Calculated properties

Task: estimate the DFT (r2SCAN) result for Ag₃Ga₄La₂Mg (space group P4̄m2).
Answer: product of resistivity and electron mean free path along the least favourable axis 20.6 ×10⁻¹⁶ Ω m²

Task: estimate the DFT (r2SCAN) result for Au₄CaSn₅ (space group Immm).
Answer: product of resistivity and electron mean free path along the least favourable axis 28.0 ×10⁻¹⁶ Ω m²

Q: What does DFT (r2SCAN) give for TiPdSb (space group Pnma)?
A: The product of resistivity and electron mean free path along the least favourable axis is 82.4 ×10⁻¹⁶ Ω m² and the transport spin polarisation is 80 %.

Task: estimate the DFT (r2SCAN) result for Ag₃LaSi₂ (space group C2/m).
Answer: product of resistivity and electron mean free path along the least favourable axis 41.7 ×10⁻¹⁶ Ω m²

Q: What does DFT (r2SCAN) give for AgCu₈Sc₃ (space group P3m1)?
A: The product of resistivity and electron mean free path along the least favourable axis is 22.7 ×10⁻¹⁶ Ω m².

Task: estimate the DFT (r2SCAN) result for Ge₂Rh₃Sr₂ (space group Pmma).
Answer: product of resistivity and electron mean free path along the least favourable axis 31.0 ×10⁻¹⁶ Ω m²

Task: estimate the DFT (r2SCAN) result for Sc6Ir2In (space group Immm).
Answer: product of resistivity and electron mean free path along the least favourable axis 52.4 ×10⁻¹⁶ Ω m²

Q: What does DFT (r2SCAN) give for PrPdPb (space group P-62m)?
A: The product of resistivity and electron mean free path along the least favourable axis is 43.3 ×10⁻¹⁶ Ω m².

Q: What does DFT (r2SCAN) give for Ti₂Zn (space group Cmcm)?
A: The product of resistivity and electron mean free path along the least favourable axis is 62.0 ×10⁻¹⁶ Ω m² and the transport spin polarisation is 21 %.

Task: estimate the DFT (r2SCAN) result for Cr₂V₅W₅ (space group C2/m).
Answer: product of resistivity and electron mean free path along the least favourable axis 10.9 ×10⁻¹⁶ Ω m²

Q: What does r2SCAN+rVV10 give for Cr₂MnSe₆ (space group C2/m)?
A: The product of resistivity and electron mean free path along the least favourable axis is 36.3 ×10⁻¹⁶ Ω m² and the transport spin polarisation is 35 %.

Task: estimate the DFT (r2SCAN) result for La2Ag3InAl4 (space group P-4m2).
Answer: product of resistivity and electron mean free path along the least favourable axis 29.0 ×10⁻¹⁶ Ω m²

Q: What does DFT (r2SCAN) give for Ag₂CuMg₃ (space group P4/mmm)?
A: The product of resistivity and electron mean free path along the least favourable axis is 10.2 ×10⁻¹⁶ Ω m².

Task: estimate the DFT (r2SCAN) result for Ag₆Ca₂Sr (space group P6/mmm).
Answer: product of resistivity and electron mean free path along the least favourable axis 22.1 ×10⁻¹⁶ Ω m²

Q: What does DFT (r2SCAN) give for Ge₂LaZn₂ (space group P4/nmm)?
A: The product of resistivity and electron mean free path along the least favourable axis is 129 ×10⁻¹⁶ Ω m².

Q: What does DFT (r2SCAN) give for CaGa₆Mg₂ (space group Immm)?
A: The product of resistivity and electron mean free path along the least favourable axis is 35.7 ×10⁻¹⁶ Ω m².

Task: estimate the DFT (r2SCAN) result for C₃ZnZr₄ (space group P6₃/mmc).
Answer: product of resistivity and electron mean free path along the least favourable axis 48.2 ×10⁻¹⁶ Ω m²

Task: estimate the r2SCAN+rVV10 result for Bi₃In₂Sr₃ (space group Cmcm).
Answer: product of resistivity and electron mean free path along the least favourable axis 163 ×10⁻¹⁶ Ω m²

Q: What does DFT (r2SCAN) give for RuSbTe (space group Pmn2₁)?
A: The product of resistivity and electron mean free path along the least favourable axis is 33.3 ×10⁻¹⁶ Ω m².

Task: estimate the DFT (r2SCAN) result for CaZn₃ (space group R3̄m).
Answer: product of resistivity and electron mean free path along the least favourable axis 14.6 ×10⁻¹⁶ Ω m²

Task: estimate the DFT (r2SCAN) result for YPd2Si (space group Pnma).
Answer: product of resistivity and electron mean free path along the least favourable axis 48.7 ×10⁻¹⁶ Ω m²

Task: estimate the DFT (r2SCAN) result for Rh₈Sn (space group I4/mmm).
Answer: product of resistivity and electron mean free path along the least favourable axis 8.74 ×10⁻¹⁶ Ω m² and transport spin polarisation 34 %

Q: What does DFT (r2SCAN) give for ThCu5In (space group Pnma)?
A: The product of resistivity and electron mean free path along the least favourable axis is 32.6 ×10⁻¹⁶ Ω m².

Task: estimate the DFT (r2SCAN) result for CoMg₃Rh₂Sn₃ (space group P6̄2m).
Answer: product of resistivity and electron mean free path along the least favourable axis 18.7 ×10⁻¹⁶ Ω m² and transport spin polarisation 30 %

Task: estimate the DFT (r2SCAN) result for CoRu₃ (space group Pmmn).
Answer: product of resistivity and electron mean free path along the least favourable axis 15.6 ×10⁻¹⁶ Ω m²

Q: What does DFT (r2SCAN) give for Mg2FePt9 (space group P4/mmm)?
A: The product of resistivity and electron mean free path along the least favourable axis is 22.5 ×10⁻¹⁶ Ω m².

Q: What does DFT (r2SCAN) give for Pd₂SbSn₈ (space group P1)?
A: The product of resistivity and electron mean free path along the least favourable axis is 29.4 ×10⁻¹⁶ Ω m².

Task: estimate the DFT (r2SCAN) result for AlEr₂Ni₂ (space group Immm).
Answer: product of resistivity and electron mean free path along the least favourable axis 27.1 ×10⁻¹⁶ Ω m²

Task: estimate the r2SCAN+rVV10 result for La₄Se₇Y (space group Cm).
Answer: product of resistivity and electron mean free path along the least favourable axis 275 ×10⁻¹⁶ Ω m²

Q: What does DFT (r2SCAN) give for AgPd₃Zr₈ (space group P4/mmm)?
A: The product of resistivity and electron mean free path along the least favourable axis is 28.6 ×10⁻¹⁶ Ω m².

Q: What does DFT (r2SCAN) give for ordered AgGa₀.₂₅Al₀.₇₅ (space group C2/m)?
A: The product of resistivity and electron mean free path along the least favourable axis is 14.0 ×10⁻¹⁶ Ω m².

Q: What does DFT (r2SCAN) give for S₃ScY₂ (space group P3̄m1)?
A: The product of resistivity and electron mean free path along the least favourable axis is 11.0 ×10⁻¹⁶ Ω m².